## CoAsS (space group Pca21), at 600 K
r2SCAN meta-GGA results
median free path (heat carriers): 34 nm
median speed (heat carriers): 3.7 km/s
median lifetime (heat carriers): 9.4 ps

## CoTeO3 (space group Pnma), at 300 K
r2SCAN+U results
frequency below which heat is carried (50%): 58 cm-1
frequency below which heat is carried (90%): 221 cm-1

## LaBiO₂Se (space group No. 11)
r2SCAN meta-GGA results
mean phonon frequency (La): 133 cm-1
mean phonon frequency (Bi): 95 cm-1
mean phonon frequency (O): 356 cm-1
mean phonon frequency (Se): 108 cm-1

## forsterite (Mg₂SiO₄)
r2SCAN meta-GGA results
rms displacement along one axis at 298 K (Mg): 0.071 Å
rms displacement along one axis at 298 K (Si): 0.058 Å
rms displacement along one axis at 298 K (O): 0.071 Å

## ordered HgGe₀.₅Si₀.₅As₂ (space group No. 82)
r2SCAN+SOC results
remark: The undoped crystal's own electrons and holes change the coefficient by 10 μV/K or more up to 10¹⁹ per cm³ at 300 K, up to 10¹⁹ at 600 K and up to 10²⁰ at 900 K, and the second set's often at heavier doping and lower temperature too. Those values, of which some even have their sign reversed, hang on the gap, and on giving electrons and holes the same relaxation time. r2SCAN usually makes a gap too narrow
undoped conductivity over relaxation time (300 K): 0.52 ×10¹⁸ per Ω m s
undoped conductivity over relaxation time (600 K): 1.5 ×10¹⁸ per Ω m s
undoped conductivity over relaxation time (900 K): 2.8 ×10¹⁸ per Ω m s

## FeHfSbO₆ (space group No. 102), at 600 K
r2SCAN+U results
frequency below which heat is carried in 100 nm grains (50%): 83 cm-1
frequency below which heat is carried in 100 nm grains (90%): 269 cm-1

## Cu2FeInSe4 (space group I-42m), at 300 K
r2SCAN meta-GGA results
lattice thermal conductivity within one 100 nm grain (a): 3.0 W/(m K)
lattice thermal conductivity within one 100 nm grain (b): 3.0 W/(m K)
lattice thermal conductivity within one 100 nm grain (c): 2.5 W/(m K)

## Nb₂Pd₃Se₈ (space group No. 55), at 300 K
r2SCAN meta-GGA results
lattice thermal conductivity within one 100 nm grain (a): 1.2 W/(m K)
lattice thermal conductivity within one 100 nm grain (b): 0.95 W/(m K)
lattice thermal conductivity within one 100 nm grain (c): 12 W/(m K)